Computed values

Formula	Case	Method	Remark	Quadrupole coupling C_Q of ⁷¹Ga [MHz]	Field-gradient asymmetry η
amorphous Ga-Zn oxide (Ga:Zn = 1:1)	Ga atom (with a share of the trapped electrons; neighbours O at 1.94, 1.94 and 1.96 Å; nearest metal Zn at 2.41 Å; 3.87 Å from the defect) at interstitial H (charge -1; as a hydroxyl; nearest metals Zn at 2.4 Å, Ga at 2.5 Å, Ga at 2.6 Å, Zn at 2.6 Å and Ga at 2.9 Å)	LAK on r2SCAN geometries	such values missed their lab check; a learned potential made the glass; metals trap two of the electrons	-26.3	0.69